chalcopyrite InLiTe2, (110) slab, 9.2 Å thick by HSE06@PBE => ionization energy 6.08 eV
O2-CoLiO2 (#186), (11-20) slab, 7.0 Å thick by DFT (PBEsol) => mean nearest-neighbor separation 1.869 Å, z_max − z_min of the slab's atomic positions 5.474 Å, shortest nearest-neighbor distance 1.816 Å
monoclinic intermetallic NiCu5 (#12), (010) slab, 3.8 Å thick by EAM (force field) => surface energy 2.39 J m-2
rhombohedral TiNbC2 (titanium niobium carbide) (#166), (11-20) slab, 7.7 Å thick by DFT (PBE) => workfunction 3.81 eV
orthorhombic In2Al2PAs3 (#38) by SevenNet-l3i5 (machine-learned potential) => bulk elastic modulus 58 GPa
ZrTaC2 (R-3m), (11-20) surface, 6.4 Å film by DFT (PBEsol) => surface energy 3.55 J m-2
ScInN2 (scandium indium nitride), (11-20)-oriented film, approximately 7 Å thick, with Ga on the outermost Sc sites by DFT (PBE) => ionization energy 5.62 eV
monoclinic intermetallic NiAl5 (#12), germanium-for-aluminum substitution (site 1 of 3), +4.5% (001) biaxial strain ({111} of the parent cubic lattice), 3.33% Ge-doped by DFT (PBEsol) => lattice constant a 4.927 Å, b 8.696 Å, c-axis lattice parameter 4.579 Å, mean dopant-site bond length (CN = 12) 2.842 Å, per-atom volume change ΔV/V0 -0.248 %
orthorhombic TaNb3N4 (tantalum niobium nitride) (#42) by MACE-MPA-0 (machine-learned potential) => bulk elastic modulus 408 GPa
rhombohedral Al3In2As4Sb (#160), (11-20) slab, 4.3 Å thick by DFT (PBE) => calculated lowest direct band-gap energy E_dir 1.756 eV
KRbSn2O3 (R-3m) by PBE+D3(BJ) => formation energy from the elements -1.50 eV atom⁻¹
rhombohedral ZrHfCN (#160) by MACE-MPA-0 (machine-learned potential) => average volume per atom 12.3 Å3/atom